DFT results

* Mg4Te3Se in P-4m2: HSE06+D3 calculated bandgap energy 3.16 eV
* Fe₇Ga in I4/mmm, (100) facet, slab: large: RPBE fluorine adsorption energy calculated with the RPBE functional -0.913 eV